r²SCAN gives a substitutional Y impurity at the Hf site next to a Cu interstitial (Y_Hf–Cuᵢ) in m-HfO₂ (net charge -2 e) a Q_O (Bader, single atom at r = 1.6 Å from the defect centre) of -1.28 e, a Q_O (Bader, single atom at r = 1.9 Å from the defect centre) of -1.37 e, a Bader charge on a single O atom at 2.3 Å from the defect centre, the lower of 2 distinct values there of -1.38 e, a partial charge q from Bader analysis of one O atom 2.3 Å away from the defect center, the higher in signed value of 2 types there of -1.32 e, a Q_O (Bader, single atom at r = 2.6 Å from the defect centre) of -1.30 e and a Q_Hf (Bader, single atom at r = 2.6 Å from the defect centre) of 2.58 e.